{"compound": "NbI5 on Si-terminated NbSi2(10-12) with 7.8 Cl atoms per nm² preadsorbed", "system": "in-plane cell area 1.53 nm²", "method": "rev-vdW-DF2", "remark": "the surface itself rearranges; the layer rearranges into a lower form than its reference; an adsorbed state may be short-lived; it may split as it lands; the layer has a lower arrangement that the search missed", "longest Nb-I bond length in the adsorbate [Å]": 2.72}